DFT results

Within r2SCAN+rVV10, an inhibitor layer of butanal (bound by butanal → C4H7O* + ½ H2) on clean Co(0001) (1.47 nm² supercell) (remark: this method missed its lab check on layers' densities and losses) is found to have a reaction energy per additional molecule on increasing the coverage from 0 to 0.7 nm⁻² of -1.00 eV, a reaction energy per additional molecule on increasing the coverage from 0.7 to 1.4 nm⁻² of -1.10 eV, a reaction energy per additional molecule on increasing the coverage from 1.4 to 2 nm⁻² of -0.99 eV, a reaction energy per additional molecule on increasing the coverage from 2 to 2.7 nm⁻² of -0.91 eV, a reaction energy per additional molecule on increasing the coverage from 2.7 to 3.4 nm⁻² of -0.90 eV and a reaction energy per additional molecule on increasing the coverage from 3.4 to 4.1 nm⁻² of -0.93 eV.

An inhibitor layer of 1,2,4-triazole (bound by triazole → C2H3N3*) on clean Mo(110) (1.54 nm² supercell) was studied in optB88-vdW//r2SCAN+rVV10 (remark: r2SCAN+rVV10 missed its lab check on layers' densities and losses), where its reaction energy per additional molecule on increasing the coverage from 0 to 0.7 nm⁻² equals -4.46 eV, its reaction energy per additional molecule on increasing the coverage from 0.7 to 1.3 nm⁻² equals -4.52 eV, its reaction energy per additional molecule on increasing the coverage from 1.3 to 2 nm⁻² equals -4.91 eV, its reaction energy per additional molecule on increasing the coverage from 2 to 2.6 nm⁻² equals -4.33 eV and its reaction energy per additional molecule on increasing the coverage from 2.6 to 3.3 nm⁻² equals -2.24 eV.

Within r2SCAN+rVV10 on rev-vdW-DF2 geometries, an ordered monolayer of the phosphonic acid C10H6F17O3P (R-PO(OH)2 → RPO3H* + ½ H2, R = 1H,1H,2H,2H-perfluorodecyl) on clean W(110) (remark: not checked against measurements; a small difference, which magnifies errors) is found to have a ΔE_rxn per additional molecule for a coverage change from 2.36 to 2.83 nm⁻² (exothermic if negative) of -2.8 eV and a ΔE_rxn per additional molecule for a coverage change from 2.83 to 3.54 nm⁻² (exothermic if negative) of -3.9 eV.

An ordered monolayer of the amine C8H19N (R-NH2 → RNH2*, R = octyl) on bare Cu(111) was studied in optB88-vdW on rev-vdW-DF2 geometries (remark: not checked against measurements; a small difference, which magnifies errors), where its ΔE_rxn per additional molecule for a coverage change from 3.64 to 4.55 nm⁻² (exothermic if negative) equals -1.3 eV.

Within r2SCAN+rVV10, an inhibitor layer of trimethoxy(phenyl)silane (bound by SiPh(OMe)3 → SiC8H11O2* + CH3O*) on pristine TiN(100) (1.78 nm² supercell) (remark: this method missed its lab check on layers' densities and losses; the full layer's count is a toss-up) is found to have a reaction energy per additional molecule on increasing the coverage from 0.6 to 1.1 nm⁻² of -2.18 eV and a reaction energy per additional molecule on increasing the coverage from 1.1 to 1.7 nm⁻² of -1.69 eV.

An inhibitor layer of trimethoxy(propyl)silane (bound by Si(nPr)(OMe)3 + H* → SiC5H13O2* + CH4O) on Cu2O(100) with 5.6 bridging OH per nm² (a model of copper's native oxide) (1.43 nm² cell) was studied in rev-vdW-DF2//r2SCAN+rVV10 (remark: r2SCAN+rVV10 missed its lab check on layers' densities and losses; this layer may not form), where its reaction energy per additional molecule on increasing the coverage from 0 to 0.7 nm⁻² equals -0.72 eV, its reaction energy per additional molecule on increasing the coverage from 0.7 to 1.4 nm⁻² equals -0.86 eV, its reaction energy per additional molecule on increasing the coverage from 1.4 to 2.1 nm⁻² equals -0.40 eV and its reaction energy per additional molecule on increasing the coverage from 2.1 to 2.8 nm⁻² equals 0.13 eV.

Within rev-vdW-DF2, an ordered monolayer of the carboxylic acid C13H26O2 (R-COOH → RCOO* + H*, R = dodecyl, H* on a surface anion) on pristine (001) facet of monoclinic-phase HfO₂ (remark: not checked against measurements; a small difference, which magnifies errors; at one density or more, includes a rearrangement of the surface) is found to have a ΔE_rxn per additional molecule for a coverage change from 2.53 to 3.79 nm⁻² (exothermic if negative) of -3.1 eV.

An inhibitor layer of 1-hexyne (bound by BuCCH + H* → C6H11*) on non-crystalline Al₂O₃ with 7.2 surface OH groups per square nanometer (1.11 nm² supercell) was studied in r2SCAN+rVV10 (remark: this method missed its lab check on layers' densities and losses; one patch of a glass that a learned potential made; sensitive to the site; the slab has a lower form; this layer may not form), where its reaction energy per additional molecule on increasing the coverage from 0 to 0.9 nm⁻² equals -2.13 eV, its reaction energy per additional molecule on increasing the coverage from 0.9 to 1.8 nm⁻² equals -2.06 eV, its reaction energy per additional molecule on increasing the coverage from 1.8 to 2.7 nm⁻² equals -1.82 eV, its reaction energy per additional molecule on increasing the coverage from 2.7 to 3.6 nm⁻² equals -1.77 eV and its reaction energy per additional molecule on increasing the coverage from 3.6 to 4.5 nm⁻² equals -1.34 eV.

Within optB88-vdW on rev-vdW-DF2 geometries, an ordered monolayer of the phosphonic acid C2H7O3P (R-PO(OH)2 → RPO3H* + H*, R = ethyl, H* on a surface anion) on pristine (1̄11) facet of monoclinic-phase ZrO₂ (remark: not checked against measurements; a small difference, which magnifies errors; at one density or more, a proton has passed between the heads, so the equation gives their average form; at one density or more, protons moved, so the layer isn't quite the equation's product) is found to have a ΔE_rxn per additional molecule for a coverage change from 2.25 to 4.51 nm⁻² (exothermic if negative) of -2.2 eV.

An ordered monolayer of the amine C4H11N (R-NH2 → RNH2*, R = butyl) on clean anatase TiO₂(101) surface was studied in r2SCAN+rVV10 on rev-vdW-DF2 geometries (remark: not checked against measurements; a small difference, which magnifies errors), where its ΔE_rxn per additional molecule for a coverage change from 2.58 to 3.45 nm⁻² (exothermic if negative) equals -1.5 eV and its ΔE_rxn per additional molecule for a coverage change from 3.45 to 5.17 nm⁻² (exothermic if negative) equals -1.3 eV.

An inhibitor layer of acetic acid (bound by AcOH + OH* → C2H3O2* + H2O) on methylated a-SiO₂ (SiOCH model) with 2.8 Si-CH₃ and 1.4 OH per nm² (1.45 nm² supercell) was studied in rev-vdW-DF2//r2SCAN+rVV10 (remark: r2SCAN+rVV10 missed its lab check on layers' densities and losses; another form might fill its gaps; one patch of a glass that a learned potential made; the slab may have a lower form), where its reaction energy per additional molecule on increasing the coverage from 0 to 0.7 nm⁻² equals 0.06 eV and its reaction energy per additional molecule on increasing the coverage from 0.7 to 1.4 nm⁻² equals 0.79 eV.

An inhibitor layer of butylphosphonic acid (bound by BuPO3H2 → PC4H10O3* + ½ H2) on clean Pt(111) (1.67 nm² supercell) was studied in RPBE//r2SCAN+rVV10 (remark: r2SCAN+rVV10 missed its lab check on layers' densities and losses), where its reaction energy per additional molecule on increasing the coverage from 0 to 0.6 nm⁻² equals 0.94 eV, its reaction energy per additional molecule on increasing the coverage from 0.6 to 1.2 nm⁻² equals 0.80 eV, its reaction energy per additional molecule on increasing the coverage from 1.2 to 1.8 nm⁻² equals 0.73 eV, its reaction energy per additional molecule on increasing the coverage from 1.8 to 2.4 nm⁻² equals 0.70 eV, its reaction energy per additional molecule on increasing the coverage from 2.4 to 3 nm⁻² equals 0.57 eV and its reaction energy per additional molecule on increasing the coverage from 3 to 3.6 nm⁻² equals 0.77 eV.

Within rev-vdW-DF2//r2SCAN+rVV10, an inhibitor layer of p-toluidine (bound by toluidine → C7H8N* + ½ H2) on clean Ru(0001) (1.57 nm² supercell) (remark: r2SCAN+rVV10 missed its lab check on layers' densities and losses) is found to have a reaction energy per additional molecule on increasing the coverage from 0 to 0.6 nm⁻² of -2.58 eV, a reaction energy per additional molecule on increasing the coverage from 0.6 to 1.3 nm⁻² of -2.44 eV, a reaction energy per additional molecule on increasing the coverage from 1.3 to 1.9 nm⁻² of -2.36 eV and a reaction energy per additional molecule on increasing the coverage from 1.9 to 2.5 nm⁻² of -0.12 eV.

An inhibitor layer of butylamine (bound by BuNH2 → C4H11N*) on a-Si₃N₄ surface bearing 4.3 NH₂ groups and 4.3 NH groups per nm² (1.16 nm² supercell) was studied in rev-vdW-DF2//r2SCAN+rVV10 (remark: r2SCAN+rVV10 missed its lab check on layers' densities and losses; another form might fill its gaps; one patch of a glass that a learned potential made; sensitive to the site; the slab has a lower form), where its reaction energy per additional molecule on increasing the coverage from 0.9 to 1.7 nm⁻² equals -0.63 eV and its reaction energy per additional molecule on increasing the coverage from 1.7 to 2.6 nm⁻² equals 0.41 eV.